Simulation summary

At the DFT (r2SCAN) level, rhombohedral HgGa4As4S [#160] (at 300 kelvin) shows a lattice contribution to the thermal conductivity along a within one grain of size 100 nm of 6.2 W/m-K, a κL ∥ b (within one 100 nm grain) of 6.2 W/m-K and an intragrain lattice thermal conductivity along c for a grain size of 100 nm of 1.1 W/m-K.
At the DFT (r2SCAN) level, rhombohedral Zn4MnSe5 [#160] (at 300 kelvin) shows a lattice contribution to the thermal conductivity along a within one grain of size 100 nm of 6.5 W/m-K, a κL ∥ b (within one 100 nm grain) of 6.5 W/m-K and an intragrain lattice thermal conductivity along c for a grain size of 100 nm of 4.1 W/m-K.
At the r2SCAN+U level, Co2B2O5 [P-1] (at 600 K) shows a lattice contribution to the thermal conductivity along a within one grain of size 100 nm of 2.8 W/m-K, a κL ∥ b (within one 100 nm grain) of 2.4 W/m-K and an intragrain lattice thermal conductivity along c for a grain size of 100 nm of 2.4 W/m-K.
At the DFT (r2SCAN) level, monoclinic LiInMo2O8 [#15] (at 600 kelvin) shows a lattice contribution to the thermal conductivity along a within one grain of size 100 nm of 1.9 W/m-K, a κL ∥ b (within one 100 nm grain) of 1.8 W/m-K and an intragrain lattice thermal conductivity along c for a grain size of 100 nm of 2.4 W/m-K.